Simulation summary

| Formula | Symmetry | Case | Functional | Remark | Result |
|---|---|---|---|---|---|
| Ga2O3 in the amorphous phase | - | O atom (bonded to 3 Ga; 3.63 Å from the defect) at interstitial H (charge -1; as a hydroxyl; nearest metals Ga at 2.4 Å, Ga at 2.6 Å, Ga at 2.8 Å, Ga at 2.8 Å and Ga at 2.9 Å) | HSE06 on r2SCAN geometries | such values missed their lab check; a learned potential made the glass; metals trap two of the electrons | nuclear quadrupole coupling constant C_Q of ¹⁷O 5.83 MHz |
| (001)-oriented polar orthorhombic Hf0.5Zr0.5O2 (space group Pca2_1) between short-circuited (110)-oriented tungsten electrodes | - | 8 cation planes thick, ordered alloy, bcc W strained to fit the film, single domain, polarization counted from cubic fluorite, with Ga in place of all the outermost cations and 1/2 O removed for each outermost cation at its top interface | r2SCAN+rVV10 | not checked against measurements; an interface reacted; such voltages were far off in lab checks, mostly with the wrong sign | built-in bias Vbi (TE minus BE electron barrier, D = 0) 0.64 V |
| Hf0.5Zr0.5O2 on Si(001) with an interfacial SiO2 layer | - | Hf atom (bonded to 1 H at 1.82 Å and 5 O at 1.95 to 2.69 Å; bonded to the added H; 2.6 Å into the amorphous Hf0.5Zr0.5O2 from the SiO2/Hf0.5Zr0.5O2 interface nearest the channel's lower face) at interstitial H (charge -1; 1.6 Å into the amorphous Hf0.5Zr0.5O2 from the SiO2/Hf0.5Zr0.5O2 interface nearest the channel's lower face) in a stack | PBEsol ΔSCF on HSE06 geometries | atoms' shifts narrowly missed their lab check; one small model of the interface; includes a wider rearrangement of the stack; without the defect, a final state kept from drawing electrons into an empty level; a final state kept from drawing electrons into an empty level; the frozen core made Hf's shifts 21% too large in test molecules | XPS binding-energy shift of Hf 4f from the same atom's defect-free value -0.57 eV; initial-state contribution to the Hf 4f core-level shift relative to the same atom without the defect -0.49 eV; Hf 4f ΔBE, final-state part (with defect minus without, same atom) -0.08 eV |
| luzonite AlGa3As4 | - | N interstitial defect, ordered alloy, chemical potentials referenced to the elemental phases | HSE06 hybrid DFT | a lower state may be missing; not checked against measurements | ΔHf (EF = E_VBM + Eg/2) 2.52 eV; equilibrium charge state for a mid-gap Fermi level -1 e; defect formation energy at the valence band maximum (q = +1) 2.48 eV; defect formation energy at the valence band maximum (q = 0) 2.55 eV; defect formation energy at the valence band maximum (q = -1) 3.36 eV |
| amorphous In-Zn-O with In:Zn = 1:2 | - | 13 O atoms (those within 4 Å of the defect) at interstitial H (charge -1; as H on metal; nearest metals Zn at 1.7 Å, Zn at 1.7 Å, Zn at 2.6 Å, Zn at 2.7 Å and Zn at 2.9 Å) | r2SCAN meta-GGA | not checked against measurements; a learned potential made the glass; usually not the lowest form at this charge; includes a lasting rearrangement of the glass; without the cell's charged background, about 0.2 eV higher per unit of positive charge | average O 1s XPS binding-energy shift (initial-state approximation, referenced to the same atoms without the defect) -0.08 eV |
| SiH3Cl adsorbed on Si-terminated CoSi2(111) precovered with 5.4 Co per nm² | - | 1.12 nm² cell | optB88-vdW//rev-vdW-DF2 | the same calculation in rev-vdW-DF2 missed its lab check on clean surfaces; an adsorbed state may be short-lived; it may split as it lands | E_ads (negative if bound) -2.20 eV |
| hafnium zirconium oxide HfZrO4 | No. 7 | substitutional C on the O site, 2Hf+2Zr-coordinated O site (mean 2.19 Å), net spin polarization 1 μB in the +5 charge state and 0 μB in the +4 charge state | HSE06 hybrid DFT | it has rearranged away from the named sites; one charge is never the lowest (negative U); an unsure charge correction; a lower structure may be missing | mass-weighted structural difference ΔQ = (Σ mi ΔR_i²)^½ between charge states +5 and +4 2.35 amu^½ Å; largest single-atom relaxation between charge states +5 and +4 0.20 angstrom |
| clean NiSi(010) surface (indexed in Pnma with b as the shortest axis) | - | C atom (bonded to N and 3 C) of intact adsorbed Ta(NtBu)(NEt2)3, coverage 0.44 × 10¹⁴ cm⁻² | r2SCAN on r2SCAN+rVV10 geometries | the thin slab distorts; the surface is metastable, as it has a lower form | initial-state Bader charge of C (no core hole) 0.48 e |